Computed values

- TiCu (Pmma): SevenNet-0 (machine-learned potential) (remark: doubtful: it relaxed to a cell whose proportions differ from the given one's by over 8%) lowest zone-centre optic mode frequency (negative when imaginary) 70.68 cm-1
- Ga2Zn3 (#166): MACE-MPA-0 (machine-learned potential) lowest zone-centre optic mode frequency (negative when imaginary) 55.58 cm-1